Relaxed structures from a DFT study of Sn on S's site in Ge4SeS3 (P-1)

They can include metastable forms and reference structures, such as a clean host or a free molecule. Learned potentials proposed many of the starting structures, and made any amorphous part.

A periodic cell (Ge32S23Se8Sn, charge +3, atomic moments summing to 0.6 μB), relaxed in r2SCAN+rVV10:
64
Lattice="2.3529 -11.3034 -0.0003 -11.5463 -0.0593 -0.0006 -3.515 2.8268 -10.6645" pbc="T T T"
Ge -11.684 1.162 -9.917
Ge -2.29 -1.787 -9.45
Ge -6.935 -7.355 -9.397
Ge -1.096 -7.297 -9.405
Ge -8.057 -1.775 -9.355
Ge -5.728 0.979 -9.367
Ge -10.376 -4.573 -9.332
Ge -4.625 -4.557 -9.288
S -13.97 0.611 -9.267
S -9.327 -7.767 -9.199
S -3.468 -7.823 -9.084
S -4.675 -2.167 -9.06
S -12.77 -4.985 -9.033
S -6.999 -4.951 -9.023
S -10.439 -2.166 -9.025
S -8.109 0.655 -9.015
S -9.838 -5.03 -6.985
S -4.106 -4.918 -6.958
S -5.136 0.683 -7.023
Se -6.454 -7.764 -6.906
Se -0.643 -7.793 -6.932
Se -7.556 -2.115 -6.865
Se -1.791 -2.073 -6.92
S -10.846 0.588 -6.899
Ge -2.758 0.983 -6.912
Ge -9.692 -7.407 -6.794
Ge -10.805 -1.857 -6.651
Ge -5.029 -1.727 -6.674
Ge -8.456 1.024 -6.674
Ge -3.992 -7.287 -6.62
Ge -7.462 -4.65 -6.634
Ge -1.717 -4.596 -6.644
Ge -9.309 -9.891 -4.776
Ge -11.165 -3.763 -3.977
Ge -5.377 -3.749 -3.981
Ge -4.659 -9.392 -3.932
Ge -7.708 -6.836 -3.924
Ge -8.805 -1.178 -3.936
Ge -3.006 -1.048 -3.931
Sn -0.539 -9.058 -3.803
Ge -2.097 -6.634 -3.816
Se -11.096 -6.421 -3.747
Se -5.25 -6.266 -3.701
S -8.768 -3.554 -3.663
S -2.977 -3.467 -3.67
Se -12.005 -0.868 -3.74
Se -6.368 -0.541 -3.735
S -7.246 -9.269 -3.6
S 0.987 -9.085 -1.617
S -8.145 -6.362 -1.569
S -5.84 -3.455 -1.614
S -0.062 -3.485 -1.584
S -4.536 -9.077 -1.53
S -2.38 -6.243 -1.508
S -9.176 -0.746 -1.453
S -3.465 -0.686 -1.52
Ge -8.211 -3.945 -1.331
Ge -2.469 -3.8 -1.281
Ge -5.839 -1.04 -1.268
Ge -4.751 -6.654 -1.176
Ge 0.999 -6.678 -1.217
Ge -11.592 -1.139 -1.135
Ge -6.865 -9.597 -1.007
Ge -1.024 -9.727 -0.441

A periodic cell (Ge32S23Se8Sn, charge +3, atomic moments summing to 0.6 μB), relaxed in r2SCAN+rVV10 with forces of up to 0.15 eV/Å left:
64
Lattice="2.3529 -11.3034 -0.0003 -11.5463 -0.0593 -0.0006 -3.515 2.8268 -10.6645" pbc="T T T"
Ge -12.598 -7.398 -9.617
Ge -6.979 -7.355 -9.433
Ge -4.649 -4.539 -9.372
Ge -2.22 -1.868 -9.407
Ge -8.042 -1.832 -9.404
Ge -5.686 0.921 -9.436
Ge -11.372 0.969 -9.358
Ge -10.286 -4.649 -9.332
S -3.477 -7.854 -9.175
S -13.758 0.496 -9.158
S -12.703 -5.054 -9.096
S -10.417 -2.239 -9.058
S -4.651 -2.175 -9.051
S -8.053 0.603 -9.082
S -9.275 -7.892 -9.021
S -7.017 -4.96 -9.024
S -5.047 0.616 -7.067
Se -0.59 -7.933 -7.023
Ge -4.064 -7.259 -6.953
S -4.04 -4.979 -7.009
S -10.884 0.583 -6.98
Se -6.405 -7.798 -6.943
S -9.852 -5.041 -6.945
Se -1.758 -2.188 -6.88
Se -7.564 -2.116 -6.892
Ge -2.616 0.832 -6.839
Ge -1.6 -4.701 -6.73
Ge -10.769 -1.839 -6.675
Ge -8.52 0.932 -6.736
Ge -9.657 -7.419 -6.606
Ge -7.472 -4.642 -6.62
Ge -5.043 -1.782 -6.649
Sn -2.513 -8.441 -5.012
Ge -11.047 -3.955 -3.959
Ge -8.875 -1.221 -3.957
Ge -9.941 -9.643 -3.856
Ge -4.798 -9.65 -3.936
Ge -7.769 -6.778 -3.887
Ge -1.882 -6.072 -3.872
Ge -5.392 -3.786 -3.907
Ge -3.079 -1.012 -3.874
Se -5.248 -6.335 -3.758
Se -6.375 -0.686 -3.75
Se -10.966 -6.492 -3.719
Se -12.099 -0.836 -3.692
S -7.573 -9.213 -3.574
S -8.687 -3.587 -3.632
S -2.997 -3.424 -3.602
S -4.602 -9.143 -1.615
S -2.373 -6.269 -1.559
S -0.021 -3.565 -1.573
S -9.205 -0.773 -1.566
S -8.111 -6.379 -1.537
S -5.833 -3.491 -1.549
S -3.478 -0.717 -1.49
S 1.193 -9.194 -1.45
Ge -4.772 -6.693 -1.278
Ge -8.213 -3.944 -1.255
Ge -6.969 -9.684 -1.192
Ge 1.062 -6.751 -1.191
Ge -2.419 -3.848 -1.218
Ge -11.569 -1.227 -1.215
Ge -5.894 -1.08 -1.224
Ge -1.06 -9.747 -0.663

A periodic cell (Ge32S23Se8Sn, charge +2), relaxed in r2SCAN+rVV10:
64
Lattice="2.3529 -11.3034 -0.0003 -11.5463 -0.0593 -0.0006 -3.515 2.8268 -10.6645" pbc="T T T"
Ge -12.562 -7.492 -9.367
Ge -6.835 -7.379 -9.436
Ge -4.569 -4.596 -9.362
Ge -8.039 -1.808 -9.418
Ge -2.236 -1.816 -9.435
Ge -11.371 0.985 -9.376
Ge -10.308 -4.675 -9.326
Ge -5.642 0.983 -9.342
S -13.791 0.556 -9.173
S -9.178 -7.89 -9.073
S -3.39 -7.872 -9.095
S -6.954 -4.981 -9.061
S -10.413 -2.248 -9.073
S -4.645 -2.186 -9.115
S -8.039 0.616 -9.066
S -12.699 -5.083 -9.04
Se -6.341 -7.791 -6.973
S -9.797 -5.085 -6.967
S -4.035 -4.989 -7.031
S -10.9 0.589 -7.003
S -5.086 0.613 -7.016
Se -0.558 -7.867 -6.868
Se -7.54 -2.139 -6.931
Se -1.766 -2.122 -6.924
Ge -2.691 0.898 -6.814
Ge -9.591 -7.477 -6.673
Ge -3.849 -7.38 -6.746
Ge -7.427 -4.665 -6.678
Ge -1.658 -4.639 -6.696
Ge -10.786 -1.819 -6.717
Ge -5.017 -1.795 -6.73
Ge -8.533 0.987 -6.723
Ge -4.511 -9.41 -4.075
Ge -2.321 -6.276 -4.073
Ge -7.761 -6.83 -4.003
Ge -11.149 -3.922 -3.97
Ge -5.413 -3.751 -3.999
Ge -8.864 -1.132 -4.012
Ge -3.028 -0.99 -3.876
Ge -9.843 -9.64 -3.804
Se -6.338 -0.574 -3.8
S -7.403 -9.235 -3.67
Se 0.3 -6.529 -3.731
Se -5.281 -6.297 -3.749
S -8.788 -3.544 -3.716
S -3.019 -3.405 -3.681
Se -12.054 -0.833 -3.694
Sn -1.526 -8.906 -3.644
S -4.504 -9.101 -1.688
S -2.473 -6.249 -1.665
S -8.185 -6.345 -1.647
S -0.044 -3.582 -1.604
S -5.879 -3.424 -1.64
S -9.143 -0.762 -1.604
S -3.397 -0.738 -1.511
S 1.398 -9.221 -1.44
Ge -8.269 -3.904 -1.357
Ge -6.879 -9.649 -1.268
Ge -2.475 -3.843 -1.291
Ge -5.884 -1.01 -1.284
Ge 1.047 -6.758 -1.212
Ge -4.803 -6.706 -1.246
Ge -11.503 -1.228 -1.156
Ge -0.898 -9.715 -1.025

A periodic cell (Ge32S23Se8Sn, charge +2), relaxed in r2SCAN+rVV10:
64
Lattice="2.3529 -11.3034 -0.0003 -11.5463 -0.0593 -0.0006 -3.515 2.8268 -10.6645" pbc="T T T"
Ge -2.228 -1.83 -9.459
Ge -6.835 -7.385 -9.446
Ge -1.032 -7.446 -9.367
Ge -4.566 -4.601 -9.387
Ge -8.022 -1.808 -9.43
Ge -11.354 0.978 -9.388
Ge -5.629 0.992 -9.357
Ge -10.292 -4.693 -9.336
S -13.774 0.545 -9.202
S -9.18 -7.901 -9.069
S -3.396 -7.867 -9.103
S -12.689 -5.103 -9.054
S -6.953 -4.984 -9.076
S -10.395 -2.262 -9.091
S -4.635 -2.188 -9.131
S -8.02 0.618 -9.08
Se -6.332 -7.793 -6.983
S -9.787 -5.097 -6.974
S -4.032 -4.988 -7.049
S -10.886 0.572 -7.016
S -5.066 0.605 -7.032
Se -7.529 -2.145 -6.947
Se -1.755 -2.138 -6.945
Se -0.548 -7.904 -6.839
Ge -3.84 -7.377 -6.761
Ge -2.664 0.857 -6.846
Ge -9.572 -7.486 -6.664
Ge -7.413 -4.673 -6.691
Ge -1.657 -4.651 -6.711
Ge -10.775 -1.836 -6.739
Ge -5.004 -1.805 -6.747
Ge -8.52 0.985 -6.74
Ge -4.484 -9.406 -4.077
Ge -7.728 -6.842 -4.011
Ge -2.328 -6.229 -4.041
Ge -11.15 -3.909 -3.988
Ge -5.407 -3.754 -4.007
Ge -8.857 -1.132 -4.03
Ge -3.031 -0.975 -3.905
Ge -9.797 -9.639 -3.835
Sn -1.43 -8.846 -3.837
Se -6.336 -0.582 -3.827
S -7.342 -9.247 -3.683
Se 0.327 -6.522 -3.723
Se -5.251 -6.301 -3.748
S -8.788 -3.552 -3.734
S -3.018 -3.388 -3.692
Se -12.051 -0.832 -3.715
S -4.475 -9.112 -1.691
S -8.151 -6.349 -1.659
S -5.876 -3.419 -1.653
S -2.453 -6.22 -1.644
S -0.048 -3.57 -1.619
S -9.134 -0.772 -1.622
S 1.416 -9.23 -1.468
S -3.406 -0.696 -1.548
Ge -8.263 -3.905 -1.377
Ge -6.849 -9.659 -1.282
Ge -2.482 -3.816 -1.297
Ge -5.897 -0.999 -1.315
Ge -0.903 -9.669 -1.179
Ge -10.461 -6.828 -1.215
Ge -4.776 -6.713 -1.234
Ge -11.497 -1.224 -1.175

A periodic cell (Ge32S23Se8Sn, charge +1, atomic moments summing to 0.6 μB), relaxed in r2SCAN+rVV10:
64
Lattice="2.3529 -11.3034 -0.0003 -11.5463 -0.0593 -0.0006 -3.515 2.8268 -10.6645" pbc="T T T"
Ge -8.032 -1.811 -9.463
Ge -12.545 -7.469 -9.38
Ge -6.798 -7.417 -9.43
Ge -4.507 -4.625 -9.361
Ge -2.235 -1.801 -9.418
Ge -11.422 1 -9.382
Ge -5.654 0.999 -9.394
Ge -10.277 -4.665 -9.346
S -9.164 -7.874 -9.077
S -3.363 -7.879 -9.068
S -6.888 -5.024 -9.077
S -10.401 -2.237 -9.089
S -4.621 -2.21 -9.105
S -13.829 0.573 -9.146
S -8.067 0.615 -9.147
S -12.658 -5.07 -9
Se -6.293 -7.831 -6.968
S -9.741 -5.07 -6.992
S -3.987 -5.025 -7.015
Se -7.522 -2.155 -6.96
S -10.941 0.607 -7.026
S -5.127 0.601 -7.044
Se -0.528 -7.837 -6.888
Se -1.757 -2.119 -6.906
Ge -8.543 0.937 -6.772
Ge -2.73 0.925 -6.791
Ge -9.554 -7.464 -6.692
Ge -3.796 -7.426 -6.712
Ge -7.373 -4.671 -6.699
Ge -10.784 -1.791 -6.721
Ge -5.014 -1.797 -6.725
Ge -1.639 -4.64 -6.64
Ge -4.408 -9.644 -4.251
Ge -7.74 -6.767 -3.96
Ge -1.875 -6.538 -4.003
Ge -11.059 -3.863 -3.977
Ge -5.364 -3.82 -3.992
Ge -8.834 -1.165 -3.999
Ge -10.04 -9.514 -3.755
Se -5.212 -6.363 -3.786
Ge -3.092 -0.968 -3.793
Se -6.353 -0.787 -3.774
Sn -1.82 -9.256 -3.65
S -7.637 -9.163 -3.662
Se -10.954 -6.368 -3.737
S -8.708 -3.536 -3.666
S -2.989 -3.392 -3.695
Se -12.149 -0.714 -3.691
S -4.516 -9.175 -1.828
S -2.342 -6.237 -1.666
S -8.107 -6.331 -1.582
S -5.802 -3.516 -1.606
S -0.031 -3.49 -1.608
S -9.212 -0.703 -1.616
S 1.239 -9.118 -1.407
S -3.425 -0.722 -1.44
Ge -6.918 -9.603 -1.343
Ge -4.689 -6.777 -1.334
Ge -8.189 -3.91 -1.296
Ge -2.444 -3.829 -1.323
Ge -10.466 -6.718 -1.208
Ge -11.568 -1.151 -1.197
Ge -5.858 -1.102 -1.216
Ge -1.069 -9.62 -1.005

A periodic cell (Ge32S23Se8Sn, charge +2), relaxed in r2SCAN+rVV10:
64
Lattice="2.3529 -11.3034 -0.0003 -11.5463 -0.0593 -0.0006 -3.515 2.8268 -10.6645" pbc="T T T"
Ge -12.585 -7.421 -9.587
Ge -6.984 -7.381 -9.421
Ge -4.642 -4.549 -9.389
Ge -2.224 -1.854 -9.41
Ge -8.048 -1.837 -9.427
Ge -5.705 0.897 -9.439
Ge -11.417 0.958 -9.354
Ge -10.264 -4.677 -9.345
S -3.478 -7.857 -9.151
S -12.69 -5.07 -9.133
S -7.008 -4.983 -9.05
S -10.412 -2.266 -9.06
S -4.65 -2.189 -9.074
S -13.801 0.505 -9.144
S -8.081 0.592 -9.106
S -9.291 -7.907 -9.018
S -5.12 0.586 -7.088
Se -0.606 -7.948 -6.984
S -9.837 -5.07 -6.952
S -4.037 -4.969 -7.028
S -10.906 0.564 -6.987
Se -6.399 -7.823 -6.926
Ge -4.047 -7.257 -6.924
Se -7.559 -2.151 -6.912
Se -1.744 -2.208 -6.89
Ge -1.595 -4.714 -6.764
Ge -2.713 0.825 -6.808
Ge -10.763 -1.854 -6.678
Ge -5.046 -1.789 -6.682
Ge -8.534 0.906 -6.738
Ge -9.652 -7.45 -6.6
Ge -7.453 -4.673 -6.633
Sn -2.514 -8.205 -4.846
Ge -4.693 -9.716 -4.019
Ge -8.826 -1.206 -3.951
Ge -7.762 -6.766 -3.893
Ge -1.691 -5.826 -3.896
Ge -11.111 -4.024 -3.948
Ge -5.457 -3.775 -3.893
Ge -10.017 -9.652 -3.813
Se -5.187 -6.346 -3.77
Ge -3.124 -0.925 -3.827
Se -10.803 -6.571 -3.731
Se -12.113 -0.859 -3.716
Se -6.284 -0.743 -3.744
S -7.683 -9.177 -3.594
S -8.689 -3.56 -3.617
S -3.126 -3.295 -3.572
S -4.625 -9.178 -1.659
S -2.343 -6.22 -1.588
S -0.052 -3.578 -1.575
S -9.196 -0.747 -1.58
S -8.056 -6.374 -1.528
S -5.841 -3.516 -1.518
S 1.179 -9.232 -1.402
S -3.467 -0.681 -1.434
Ge -6.999 -9.653 -1.255
Ge -4.718 -6.728 -1.309
Ge -8.223 -3.939 -1.26
Ge -11.568 -1.23 -1.261
Ge -10.43 -6.834 -1.199
Ge -2.46 -3.822 -1.218
Ge -5.877 -1.092 -1.198
Ge -1.068 -9.723 -0.613

A periodic cell (Ge32S23Se8Sn, charge +2), relaxed in r2SCAN+rVV10:
64
Lattice="2.3529 -11.3034 -0.0003 -11.5463 -0.0593 -0.0006 -3.515 2.8268 -10.6645" pbc="T T T"
Ge -11.678 1.231 -9.868
Ge -2.485 -1.646 -9.83
Ge -6.967 -7.357 -9.379
Ge -1.042 -7.335 -9.36
Ge -10.337 -4.602 -9.303
Ge -4.606 -4.535 -9.283
Ge -8.056 -1.766 -9.345
S -14.012 0.704 -9.304
Ge -5.706 0.985 -9.321
S -9.359 -7.75 -9.12
S -4.754 -2.109 -9.116
S -3.422 -7.851 -8.986
S -12.741 -5.008 -9.021
S -6.979 -4.955 -8.994
S -10.426 -2.184 -9.006
S -8.077 0.664 -9.004
Se -1.724 -2.14 -6.985
S -5.116 0.673 -6.983
Se -6.447 -7.758 -6.892
Se -0.632 -7.814 -6.872
S -9.797 -5.046 -6.934
S -4.072 -4.917 -6.938
S -10.83 0.584 -6.94
Ge -2.724 0.986 -6.899
Se -7.526 -2.119 -6.849
Ge -9.675 -7.442 -6.719
Ge -5.009 -1.725 -6.721
Ge -3.994 -7.284 -6.554
Ge -7.421 -4.663 -6.603
Ge -1.663 -4.661 -6.644
Ge -10.735 -1.824 -6.634
Ge -8.458 1.024 -6.629
Ge -9.435 -9.861 -4.772
Ge -2.69 -1.413 -4.643
Ge -5.296 -3.801 -3.974
Ge -8.753 -1.115 -3.957
Ge -7.761 -6.825 -3.94
Ge -11.094 -3.913 -3.949
Ge -4.002 -9.287 -3.79
Ge -2.126 -6.79 -3.764
Se -11.911 -0.915 -3.774
S -7.342 -9.229 -3.704
Se -11.156 -6.497 -3.721
Se -5.297 -6.306 -3.663
S -2.851 -3.694 -3.736
S -8.71 -3.531 -3.668
Se -6.258 -0.53 -3.703
Sn -0.91 -9.783 -3.54
S 0.88 -9.107 -1.591
S -8.179 -6.373 -1.576
S -5.763 -3.459 -1.606
S -3.501 -0.454 -1.584
S -4.616 -9.079 -1.49
S -0.023 -3.506 -1.513
S -9.195 -0.692 -1.491
S -2.411 -6.27 -1.448
Ge -8.155 -3.946 -1.354
Ge -7.014 -9.53 -1.29
Ge 0.952 -6.72 -1.267
Ge -2.478 -3.823 -1.32
Ge -5.82 -1.008 -1.256
Ge -4.78 -6.663 -1.132
Ge -11.609 -1.115 -1.143
Ge -1.041 -9.727 -0.284

A periodic cell (Ge32S23Se8Sn, charge +3, atomic moments summing to 0.6 μB), relaxed in r2SCAN+rVV10 with forces of up to 0.11 eV/Å left:
64
Lattice="2.3529 -11.3034 -0.0003 -11.5463 -0.0593 -0.0006 -3.515 2.8268 -10.6645" pbc="T T T"
Ge -2.503 -1.629 -9.857
Ge -11.684 1.235 -9.878
Ge -6.957 -7.343 -9.372
Ge -12.566 -7.379 -9.346
Ge -10.34 -4.591 -9.294
Ge -4.605 -4.514 -9.283
Ge -8.069 -1.766 -9.348
S -14.015 0.712 -9.29
Ge -5.717 0.977 -9.32
S -9.351 -7.742 -9.139
S -4.767 -2.09 -9.12
S -3.401 -7.854 -8.969
S -12.736 -4.993 -9.012
S -6.98 -4.946 -9.009
S -10.438 -2.174 -8.998
S -8.099 0.666 -9.013
Se -1.726 -2.127 -6.971
S -5.136 0.683 -6.988
Se -0.628 -7.811 -6.866
Se -6.444 -7.749 -6.893
S -9.799 -5.043 -6.934
S -4.084 -4.898 -6.941
Se -7.531 -2.118 -6.855
S -10.846 0.596 -6.903
Ge -2.748 0.989 -6.914
Ge -9.672 -7.435 -6.728
Ge -5.021 -1.714 -6.729
Ge -8.462 1.032 -6.659
Ge -7.422 -4.659 -6.614
Ge -1.676 -4.656 -6.637
Ge -10.733 -1.832 -6.627
Ge -3.993 -7.256 -6.543
Ge -9.36 -9.871 -4.751
Ge -2.691 -1.417 -4.676
Ge -11.104 -3.92 -3.958
Ge -5.312 -3.78 -3.979
Ge -8.807 -1.176 -3.973
Ge -4.377 -9.38 -3.874
Ge -7.711 -6.824 -3.944
S -2.869 -3.653 -3.756
Se -11.899 -0.923 -3.764
S -7.255 -9.245 -3.684
Ge -2.056 -6.91 -3.747
Se -11.127 -6.492 -3.743
Se -5.25 -6.288 -3.663
S -8.724 -3.568 -3.676
Se -6.323 -0.547 -3.738
Sn -0.829 -9.79 -3.47
S 0.916 -9.116 -1.564
S -8.153 -6.384 -1.585
S -5.769 -3.435 -1.609
S -3.537 -0.41 -1.576
S -4.556 -9.096 -1.507
S -2.375 -6.268 -1.47
S -0.02 -3.5 -1.514
S -9.191 -0.708 -1.486
Ge -8.152 -3.958 -1.357
Ge 0.977 -6.716 -1.282
Ge -2.464 -3.818 -1.332
Ge -5.864 -0.988 -1.269
Ge -6.952 -9.556 -1.204
Ge -4.741 -6.667 -1.13
Ge -11.612 -1.102 -1.142
Ge -1.027 -9.722 -0.205

A periodic cell (Ge72S53Se18Sn, charge -2), relaxed in r2SCAN+rVV10:
144
Lattice="6.8548 8.5378 -10.6638 6.9353 8.5062 10.6651 10.3842 -8.4173 -10.6642" pbc="T T T"
S 15.477 -2.043 -17.625
Se 17.794 0.913 -17.604
Ge 14.579 1.167 -17.369
Ge 14.012 -0.985 -14.669
Ge 16.515 2.101 -14.664
Ge 13.067 4.767 -14.629
Ge 18.873 4.799 -14.607
Sn 16.623 -0.546 -14.482
Se 14.345 -3.491 -14.365
Se 13.226 2.221 -14.419
Se 19.04 2.317 -14.375
S 15.409 5.204 -14.303
S 21.237 5.177 -14.303
S 13.669 -0.583 -12.284
S 16.058 2.356 -12.284
S 12.577 5.064 -12.256
S 11.439 -3.396 -12.24
S 10.308 2.252 -12.248
S 18.337 5.139 -12.246
Ge 11.304 -0.956 -11.946
Ge 13.694 1.843 -11.944
Ge 10.194 4.667 -11.948
Ge 15.93 4.751 -11.945
Ge 12.515 7.486 -11.887
Ge 18.287 7.541 -11.898
Ge 15.083 -1.638 -9.469
Ge 8.129 4.063 -9.474
Ge 10.494 -7.341 -9.431
Ge 12.794 -4.493 -9.376
Ge 9.315 -1.674 -9.394
Ge 11.633 1.153 -9.381
Ge 17.408 1.173 -9.408
Ge 13.894 4.012 -9.433
Ge 19.657 4.057 -9.428
Ge 10.379 6.785 -9.429
Ge 16.235 6.82 -9.339
Ge 22.036 6.85 -9.321
S 8.063 6.405 -9.181
S 10.426 -4.913 -9.094
S 12.684 -2.075 -9.085
S 9.252 0.746 -9.084
S 15.027 0.771 -9.107
S 11.523 3.572 -9.094
S 17.285 3.619 -9.087
S 13.842 6.423 -9.082
S 19.622 6.458 -9.084
S 10.33 9.233 -9.092
S 16.125 9.253 -9.057
S 21.907 9.278 -9.076
S 7.587 -4.962 -6.975
Se 15.565 -2.027 -6.954
S 6.398 0.724 -6.998
S 12.162 0.734 -7.021
Se 8.599 3.624 -6.97
S 10.955 6.381 -7.044
S 16.735 6.415 -6.988
Se 9.784 -2.048 -6.912
Se 14.376 3.613 -6.943
Se 20.145 3.641 -6.939
Se 13.192 9.258 -6.927
Se 18.995 9.287 -6.911
Ge 9.964 -4.61 -6.658
Ge 6.543 -1.679 -6.69
Ge 12.288 -1.67 -6.719
Ge 8.775 1.115 -6.715
Ge 14.532 1.087 -6.731
Ge 5.338 3.993 -6.717
Ge 11.084 4.003 -6.723
Ge 16.884 4.017 -6.719
Ge 13.307 6.722 -6.717
Ge 19.142 6.757 -6.669
Ge 9.913 9.627 -6.727
Ge 15.705 9.639 -6.694
Ge 7.356 6.897 -6.117
Ge 5.039 1.869 -3.955
Ge 10.795 1.919 -3.951
Ge 16.569 1.9 -3.952
Ge 17.631 10.349 -3.956
Ge 14.236 13.228 -3.968
Ge 8.412 -0.952 -3.927
Ge 14.248 -0.969 -3.94
Ge 13.018 4.675 -3.937
Ge 18.814 4.659 -3.93
Ge 9.557 7.595 -3.857
Ge 15.333 7.607 -3.929
Ge 11.877 10.313 -3.944
Ge 7.213 4.696 -3.83
Se 5.187 -0.664 -3.724
Se 10.94 -0.596 -3.725
S 7.394 2.237 -3.652
Se 9.715 5.077 -3.702
Se 15.513 5.069 -3.721
Se 14.39 10.703 -3.724
S 16.601 13.596 -3.651
S 13.166 2.272 -3.647
S 18.928 2.259 -3.641
S 11.996 7.923 -3.649
S 17.69 7.961 -3.642
S 2.302 -0.65 -1.589
S 8.031 -0.58 -1.557
S 13.808 -0.565 -1.578
S 4.539 2.164 -1.577
S 16.076 2.25 -1.587
S 10.296 2.252 -1.582
S 12.602 5.091 -1.571
S 14.884 7.899 -1.56
S 11.479 10.736 -1.569
S 13.761 13.516 -1.597
S 6.875 4.975 -1.469
S 9.209 7.874 -1.492
Ge 2.154 1.761 -1.287
Ge 7.9 1.841 -1.3
Ge 13.696 1.849 -1.291
Ge 12.494 7.524 -1.295
Ge 11.376 13.156 -1.283
Ge 4.476 4.579 -1.212
Ge 10.236 4.657 -1.223
Ge 16.014 4.665 -1.233
Ge 6.814 7.422 -1.239
Ge 9.103 10.303 -1.22
Ge 14.862 10.321 -1.217
Ge 13.749 15.912 -1.134
Ge 5.849 1.114 1.249
Ge 11.645 1.143 1.272
Ge 8.213 3.933 1.327
Ge 13.992 3.974 1.34
Ge 10.482 6.794 1.272
Ge 12.801 9.663 1.315
S 5.817 3.531 1.611
S 11.599 3.563 1.626
S 8.119 6.343 1.635
S 13.865 6.395 1.613
S 10.42 9.221 1.61
S 12.673 12.081 1.582
S 7.541 9.167 3.642
S 2.953 3.505 3.652
S 8.729 3.509 3.69
Se 10.966 6.414 3.762
Ge 5.313 3.865 3.967
Ge 11.101 3.882 3.991
Ge 7.677 6.778 3.99
Ge 9.906 9.541 3.965
Ge 9.615 7.457 6.706
Se 6.356 7.813 6.977

A periodic cell (Ge72S53Se18Sn, charge +2), relaxed in r2SCAN+rVV10:
144
Lattice="6.8548 8.5378 -10.6638 6.9353 8.5062 10.6651 10.3842 -8.4173 -10.6642" pbc="T T T"
Se 17.795 0.787 -17.59
Ge 14.529 1.192 -17.445
Ge 13.691 -0.686 -14.834
Ge 16.376 2.069 -14.781
Ge 13.053 4.813 -14.652
Ge 18.86 4.761 -14.642
Se 14.489 -3.185 -14.43
Se 18.892 2.193 -14.406
Se 13.157 2.265 -14.438
S 15.445 5.105 -14.37
S 21.221 5.124 -14.336
Sn 16.406 -0.867 -14.135
S 13.776 -0.504 -12.409
S 16.038 2.209 -12.393
S 11.514 -3.41 -12.264
S 10.285 2.248 -12.269
S 12.576 5.087 -12.283
S 18.356 5.056 -12.273
Ge 11.373 -1.01 -11.962
Ge 13.665 1.884 -11.959
Ge 10.181 4.677 -11.981
Ge 15.985 4.656 -12.008
Ge 12.531 7.495 -11.922
Ge 18.302 7.486 -11.919
Ge 10.482 -7.336 -9.421
Ge 9.303 -1.659 -9.441
Ge 15.103 -1.647 -9.393
Ge 11.636 1.147 -9.358
Ge 8.128 3.958 -9.417
Ge 13.886 4.01 -9.427
Ge 19.692 4.003 -9.411
Ge 10.468 6.798 -9.366
Ge 16.195 6.815 -9.396
Ge 22.002 6.853 -9.391
Ge 12.839 -4.531 -9.339
Ge 17.412 1.139 -9.346
S 10.446 -4.926 -9.062
S 12.732 -2.093 -9.103
S 9.246 0.744 -9.08
S 15.024 0.757 -9.095
S 11.514 3.566 -9.085
S 17.307 3.553 -9.096
S 8.074 6.384 -9.127
S 13.815 6.422 -9.085
S 19.614 6.426 -9.108
S 10.32 9.22 -9.065
S 16.092 9.23 -9.091
S 21.884 9.283 -9.117
S 7.547 -4.944 -7.04
Se 9.807 -2.069 -6.953
S 6.387 0.707 -6.997
S 12.158 0.723 -7.004
S 5.215 6.367 -7.029
S 10.953 6.379 -6.998
S 16.742 6.386 -7.04
Se 18.954 9.295 -6.971
Se 8.61 3.592 -6.92
Se 14.385 3.606 -6.942
Se 20.161 3.655 -6.915
Se 13.189 9.256 -6.928
Ge 7.599 6.673 -6.783
Ge 19.098 6.768 -6.767
Ge 9.906 -4.588 -6.716
Ge 6.545 -1.693 -6.7
Ge 12.315 -1.679 -6.73
Ge 8.757 1.065 -6.706
Ge 14.53 1.079 -6.714
Ge 5.342 3.968 -6.694
Ge 11.114 3.981 -6.719
Ge 16.886 3.991 -6.732
Ge 13.325 6.733 -6.708
Ge 9.928 9.613 -6.694
Ge 15.703 9.618 -6.709
Ge 8.47 -1.02 -3.981
Ge 14.224 -1.006 -3.965
Ge 5.047 1.904 -3.993
Ge 10.833 1.861 -3.978
Ge 16.559 1.918 -3.967
Ge 13.075 4.613 -3.977
Ge 18.794 4.701 -3.958
Ge 15.354 7.553 -3.964
Ge 11.824 10.296 -3.964
Ge 17.567 10.365 -3.969
Ge 14.222 13.221 -3.958
Se 10.975 -0.665 -3.752
Se 5.185 -0.622 -3.75
Ge 9.58 7.504 -3.825
Se 16.73 -0.61 -3.733
S 7.417 2.249 -3.674
S 13.202 2.22 -3.676
S 18.94 2.317 -3.683
Ge 7.341 4.661 -3.749
Se 9.81 4.993 -3.692
Se 15.588 5.026 -3.749
S 11.951 7.893 -3.665
S 17.722 7.946 -3.655
Se 14.337 10.68 -3.741
S 16.601 13.594 -3.668
S 8.064 -0.659 -1.61
S 2.279 -0.625 -1.599
S 13.82 -0.607 -1.593
S 4.509 2.246 -1.627
S 10.336 2.168 -1.592
S 16.095 2.232 -1.59
S 12.681 5.042 -1.597
S 14.91 7.877 -1.599
S 11.412 10.713 -1.595
S 13.736 13.53 -1.591
S 9.227 7.814 -1.456
S 6.955 4.856 -1.388
Ge 2.13 1.792 -1.322
Ge 7.949 1.761 -1.292
Ge 13.702 1.814 -1.305
Ge 12.527 7.462 -1.292
Ge 14.845 10.304 -1.255
Ge 11.341 13.137 -1.31
Ge 4.482 4.619 -1.223
Ge 10.325 4.569 -1.193
Ge 16.038 4.636 -1.25
Ge 9.05 10.27 -1.219
Ge 13.697 15.947 -1.245
Ge 6.973 7.207 -0.872
Ge 11.61 1.147 1.203
Ge 5.844 1.116 1.253
Ge 13.967 3.991 1.268
Ge 10.534 6.787 1.283
Ge 12.801 9.633 1.313
Ge 8.23 3.87 1.353
S 5.818 3.528 1.617
S 11.582 3.563 1.577
S 8.16 6.305 1.639
S 13.87 6.408 1.583
S 10.417 9.207 1.609
S 12.682 12.05 1.605
S 2.942 3.481 3.68
S 8.736 3.491 3.702
Se 5.194 6.372 3.735
S 7.552 9.161 3.66
Se 10.977 6.402 3.767
Ge 5.325 3.833 3.981
Ge 11.112 3.865 3.962
Ge 7.692 6.771 4.005
Ge 9.929 9.532 3.969
Ge 9.612 7.465 6.699
